First-principles data

- LuSi (lutetium monosilicide) [Cmcm, #63], r2SCAN-relaxed structure, c < a < b: LAK + Boltzmann transport with a constant relaxation time (remark: the same calculation in r2SCAN missed its lab check on Hall coefficients for a constant mean free path; so anisotropic that a polycrystal's value can lie far from the mean) low-field Hall coefficient R_0 for H ∥ a at T = 295 K 0.609 ×10⁻¹⁰ m³/C, ordinary low-field Hall coefficient R_H for B ∥ b at 295 K (negative for electrons) 3.81 ×10⁻¹⁰ m³/C, low-field ordinary R_H (295 K, H ∥ c) 6.28 ×10⁻¹⁰ m³/C, directional mean of the ordinary Hall coefficient for ω_cτ ≪ 1 at 295 K (R_H < 0 for electrons) 3.56 ×10⁻¹⁰ m³/C
- single ruthenium solute atom on a substitutional site 1.4 Å below the (100) surface of molybdenum: BEEF-vdW on rescaled rev-vdW-DF2 geometries (remark: the same calculation in rev-vdW-DF2 missed its lab check on pure metals) E_sub (Ru replacing Mo, solid Ru and Mo as references) 0.52 eV, solute segregation energy (zero at the corresponding site 4.6 Å deep, negative where this site is more stable) 0.13 eV
- Ru2Si [Pnma, #62]: RPBE cell length a 5.3328 angstrom, unit cell dimension b 4.0484 angstrom, cell length c 7.4769 angstrom
- amorphous In-Ga-Zn oxide (In:Ga:Zn = 10:1:1), O atom (bonded to 3 In at 2.09 to 2.10 Å), defect-free, quenched sample 2: HSE06 on r2SCAN geometries (remark: such values missed their lab check; a learned potential made the glass) ¹⁷O quadrupole coupling C_Q (eQV_zz/h) 4.30 MHz
- Si–N scission reaction between F⁻ and a water-solvated silicon nitride cluster (Si(NH2)(OH)2-NHSiH3), 3 additional explicit water molecules, 1 M etchant, associative mechanism: LC-ωPBE-D3(BJ)/SMD//B3LYP-D4 (remark: this method missed its lab check) ΔG(INT3, adduct) vs. separated reactants at 25 °C 51.0 kJ mol⁻¹, product-complex free energy at 25 °C, referenced to the free reactants 14.3 kJ mol⁻¹
- layered hexagonal (held flat) AlN with Zn on 25% of the cation sites and Ta on 12.5% of the cation sites, stress-free, one quasi-random Al30Zn12Ta6N48 cell: r2SCAN+rVV10 volume per cation 21.17 Å^3, lattice parameter ratio c/a 1.294
- reaction [Ba(H2O)9]²⁺ + H3SiO4⁻ ⇌ [Ba(H3SiO4)(H2O)7]⁺ + 2 H2O in aqueous solution, ligand, in any protonation state: silicate: ωB97M-V/SMD//B3LYP-D4 with no outer waters (remark: this method missed its lab check; the method's mean absolute error on like measurements is 8.1 log units) base-10 logarithm of the binding constant K at 25 °C 4.0, standard molar Gibbs energy of reaction at 25 °C -23.0 kJ mol⁻¹
- Rh (rhodium metal) [Fm-3m, #225], suspended 0.63 nm diameter [110]-oriented nanowire, 6 atoms per unit cell: PBEsol on rescaled r2SCAN geometries (remark: functionals differ widely on its moments) electronic density of states at the Fermi energy, N(E_F) 2.44 states/(eV atom)